Calculated properties

- W3Ag(010) slab (No. 71), film thickness 8.8 Å: PET-OMat-S (machine-learned potential) surface energy 2.26 J/m²
- La3NiIn3Ge2(10-10) slab (No. 189), film thickness 6.5 Å: optB88-vdW (remark: doubtful: it includes the strain energy of another functional's geometry) surface energy 1.01 J/m²
- La2ScZn(110) slab (No. 99), film thickness 5.0 Å: r²SCAN+SOC (remark: doubtful: it includes the strain energy of another functional's geometry) surface energy 0.85 J/m²
- Cs2CuMnCl6(100) slab (No. 139), film thickness 3.6 Å: SevenNet-0 (machine-learned potential) surface energy 0.13 J/m²